DFT results

RbSc4Zr3N8 in C2/m by DFT-r2SCAN => shear modulus 116 GPa, Young modulus 287 GPa
tetragonal Cu2MoO4 in I41/amd, no. 141 by r²SCAN+U => shear modulus 8 GPa, Young modulus 23 GPa
FeNi2 in Cmcm by DFT-r2SCAN => shear modulus 79 GPa, Young modulus 209 GPa
orthorhombic SrNb2Se4 in P212121, no. 19 by r²SCAN+rVV10 => shear modulus 36 GPa, Young modulus 91 GPa
monazite-type lanthanum vanadate by DFT-r2SCAN => shear modulus 42 GPa, Young modulus 112 GPa
cubic CuRh2Se2S2 in F-43m, no. 216 by DFT-r2SCAN => shear modulus 23 GPa, Young modulus 64 GPa
monoclinic KTi6Nb3Pb3Sn2 in C2/m, no. 12 by r²SCAN+rVV10 => shear modulus 20 GPa, Young modulus 53 GPa
orthorhombic rhenium(VII) oxide in Cmc21, no. 36 by DFT-r2SCAN => shear modulus 19 GPa, Young modulus 46 GPa